First-principles data

hybrid DFT (HSE06) predicts that a substitutional indium impurity at the chromium site (In_Cr) in cubic CrN (sublattice concentration 1/16) (remark: not the ground state) has a density of states within about 0.4 eV of the Fermi energy of 0.013 states/eV per atom and a highest spin magnetic moment among all atomic sites of 2.690 Bohr magnetons. DFT (PBEsol) gives AlGa2AgSc4 (R-3m) a density of states within about 0.4 eV of the Fermi energy of 0.733 states/eV per atom. When undoped MnO2 (phase not stated) is measured, the band gap is 0.25 eV. r2SCANh predicts that Cr substituting for Mn in MnO2 (Fd-3m) (1 in 8) (remark: not the ground state) has a calculated largest energy gap near the Fermi level of 1.626 eV, a calculated energy separation between the highest filled and lowest empty states of 1.626 eV, a total magnetic moment per cell of 23 Bohr magnetons and a highest spin magnetic moment among all atomic sites of 2.769 Bohr magnetons. HISS+SOC gives a (100)-oriented CuPd2Zr surface (Pmmn) (6.8 Å thick film) a calculated bandgap energy of 0.00 eV.